Calculated properties

compound	case	functional	remark	result
CHNH* → CH* + NH* on Al/Ni-terminated NiAl(110)	-	harmonic transition-state theory on rev-vdW-DF2	this method missed its lab check on barriers	200 °C forward rate constant, log10(k/s⁻¹) 4.2; 300 °C forward rate constant, log10(k/s⁻¹) 5.8; 400 °C forward rate constant, log10(k/s⁻¹) 6.9; base-10 logarithm of the per-site reverse rate constant in s⁻¹ at 300 °C and unit coverages 2.2
bare AlN(10-10) surface	C atom (in C2H6Al; bonded to 3 H and Al) of reacted AlMe3 (split into C2H6Al (on Al and N) and CH3 (on Al)), coverage 1.08 per nm²	HSE06 ΔSCF on r²SCAN+rVV10 geometries	not checked against measurements; other products may be lower	C 1s core-level shift with respect to C bound to 3 H and Al in gaseous TMA -0.80 eV
In-Ga-Zn oxide (amorphous, 1:4:1 metal atomic ratio)	Ga atom (neighbours O at 1.85, 1.86 and 1.88 Å; nearest metal Ga at 2.92 Å; 1.64 Å from the defect) with the most spin in its sphere at an O vacancy (charge +1; the missing O was bonded to 3 Ga; nearest metals Ga at 1.6 Å, Ga at 1.8 Å, Ga at 2.4 Å, Ga at 3.6 Å and Ga at 3.7 Å)	LAK on r²SCAN geometries	not checked against measurements; a learned potential made the glass; the isotropic part lacks core polarization; this form is never the stable one in HSE06	a_iso for ⁶⁹Ga 1341 MHz; principal hyperfine parameter Aii(⁶⁹Ga), smallest by absolute value 1278 MHz; intermediate-magnitude principal value of the ⁶⁹Ga hyperfine tensor 1281 MHz; largest-magnitude principal value of the ⁶⁹Ga hyperfine tensor 1464 MHz
H2* + O* → OH* + H* on Ru(10-15) predosed to 8.9 O per nm²	1.35 nm² cell	harmonic transition-state theory on r²SCAN+rVV10//rev-vdW-DF2	the same calculation in rev-vdW-DF2 missed its lab check on clean surfaces' barriers; the layer rearranges into a higher form than its reference, and a lower one may exist; the search may have missed a lower arrangement of the layer	log10 of the forward reaction rate per site in s⁻¹ at unit coverages and 200 °C 8.7; log10 of the forward reaction rate per site in s⁻¹ at unit coverages and 300 °C 9.3; log10 of the forward reaction rate per site in s⁻¹ at unit coverages and 400 °C 9.8; base-10 logarithm of the per-site reverse rate constant in s⁻¹ at 300 °C and unit coverages 2.6